Calculated properties

ωB97X-D3(BJ) predicts that Ta(CH₃)₃Cl₂ + CH₃OH → Ta(CH₃O)(CH₃)₃Cl + HCl (gas-phase protonolysis) has a Ta–Cl bond distance (reacting bond, first reactant) of 2.33 Å, a MBO(Ta–Cl) for the reacting bond in the first reactant of 1.11, a Ta Hirshfeld charge (first reactant) of 0.68 e, a bond distance d(H–O) (reactant 2, reacting bond) of 0.96 Å and a BO_Mayer(H–O) of the reacting bond in reactant 2 of 0.98. ωB97X-D3(BJ) gives the precursor complex for the gas-phase Ta(CH₃)₃Cl₂ + SiCl₂ → Ta(SiCl₃)(CH₃)₃Cl insertion (total electron spin 0) a r(Ta–Cl) of the scissile bond of 2.47 Å, a Mayer bond order of the Ta–Cl bond broken in the reaction of 0.69, a r_Ta–Si (bond formed during the reaction) of 3.68 Å, a Ta-Si MBO (bond formed on reaction) of 0.02, a r_Si–Cl (bond formed during the reaction) of 2.44 Å and a Si-Cl MBO (bond formed on reaction) of 0.52. ωB97X-D3(BJ) gives the gas-phase protolysis Ta(CH3)2Cl3 + HCl → Ta(CH3)Cl4 + CH4 a new Ta–Cl bond length in the first product of 2.28 Å, a Mayer bond order (MBO) of the newly formed Ta–Cl bond in the first product of 1.19, a Ta Hirshfeld charge (first product) of 0.63 e, a H-C distance (new bond, second product) of 1.10 Å and a Mayer bond order between the newly bonded H and C atoms in the second product of 1.00.